Calculated properties

Cu1 Nb1 Pt1 W1 (Pmm2), pressure: 16 GPa by DFT (r2SCAN) => mean density of states in a window of roughly ±0.2 eV centred on E_F 0.612 states/eV per atom, mean Fermi velocity ⟨v_F⟩ 4.296 10⁵ m/s
Mo1 S1 Sc2 (R-3m) by DFT (r2SCAN) => mean density of states in a window of roughly ±0.2 eV centred on E_F 0.683 states/eV per atom, mean Fermi velocity ⟨v_F⟩ 2.770 10⁵ m/s, spin polarization P close to the Fermi level -5.10 %, max. atomic spin moment m_s 0.810 Bohr magnetons
Nb1 Pt2 W1 (Cmmm) by BLYP => mean density of states in a window of roughly ±0.2 eV centred on E_F 0.812 states/eV per atom, mean Fermi velocity ⟨v_F⟩ 3.908 10⁵ m/s
FePtGa2 (P4/mmm) by v2-sregTM => mean density of states in a window of roughly ±0.2 eV centred on E_F 0.617 states/eV per atom, mean Fermi velocity ⟨v_F⟩ 3.556 10⁵ m/s, spin polarization P close to the Fermi level -20.94 %, max. atomic spin moment m_s 1.901 Bohr magnetons
cubic perovskite BaPbO3 by PBEsol+SOC => mean density of states in a window of roughly ±0.2 eV centred on E_F 0.406 states/eV per atom
Sb2 Sn1 Sr2 (Immm), at the lattice parameters of Sr2SnBi2 by hybrid DFT (HSE06) => mean density of states in a window of roughly ±0.2 eV centred on E_F 0.298 states/eV per atom
Ga5 Zr3 (Pmmm) by MVS => mean density of states in a window of roughly ±0.2 eV centred on E_F 0.443 states/eV per atom
V3CP (Cmcm), -0.5% biaxial strain in the (001) plane by DFT (PBEsol) => mean density of states in a window of roughly ±0.2 eV centred on E_F 0.733 states/eV per atom, elastic strain energy 0.671 meV atom⁻¹, ⟨σ_∥⟩ (tension positive) -1.827 GPa
Ni2 W1 (I4/mmm) by DFT-LDA => mean density of states in a window of roughly ±0.2 eV centred on E_F 0.590 states/eV per atom, mean Fermi velocity ⟨v_F⟩ 1.962 10⁵ m/s
Pt1 S1 (P63mc) by DFT-LDA => mean density of states in a window of roughly ±0.2 eV centred on E_F 0.650 states/eV per atom, mean Fermi velocity ⟨v_F⟩ 4.370 10⁵ m/s, relative total energy (P42/mmc phase taken as zero) 421.7 meV atom⁻¹
Ga1 La2 Ru2 Si1 (P4mm), at the lattice parameters of La2Ru2SnSi by OFR2 => mean density of states in a window of roughly ±0.2 eV centred on E_F 0.844 states/eV per atom
Hf4InGa (Cmmm), +2.4% uniaxial strain along [010] by WC => mean density of states in a window of roughly ±0.2 eV centred on E_F 0.429 states/eV per atom